According to DFT (r2SCAN), Ca2Pt4ZnSb3 [No. 115] has a unscreened plasma energy of free electrons of 4.50 eV, a least unscreened plasma energy over polarisations of 4.05 eV, a lowest plasmon of 13.59 eV, a plasmonic quality −ε1/ε2 at 633 nm of 0.31, a sunlight absorbed by an opaque piece of 43 % and a daylight through a 10 nm film of 39 %.

At the DFT (r2SCAN) level, ZrNi4Ga2Al [No. 166] shows a unscreened plasma energy of free electrons of 5.03 eV, a least unscreened plasma energy over polarisations of 4.61 eV, a lowest plasmon of 16.75 eV, a plasmonic quality −ε1/ε2 at 633 nm of 0.16, a sunlight absorbed by an opaque piece of 37 % and a daylight through a 10 nm film of 31 %.

At the DFT (r2SCAN) level, Hf5TiC5 [No. 12] shows a unscreened plasma energy of free electrons of 3.36 eV, a least unscreened plasma energy over polarisations of 3.02 eV, a lowest plasmon of 21.22 eV, a sunlight absorbed by an opaque piece of 51 %, a daylight through a 10 nm film of 27 % and a width of hyperbolic range of 0.00 eV.

At the DFT (r2SCAN) level, Sr5Pd2Zn5 [No. 12] shows a unscreened plasma energy of free electrons of 3.48 eV, a least unscreened plasma energy over polarisations of 3.09 eV, a lowest plasmon of 7.50 eV, a plasmonic quality −ε1/ε2 at 633 nm of 0.93, a sunlight absorbed by an opaque piece of 33 % and a daylight through a 10 nm film of 46 %.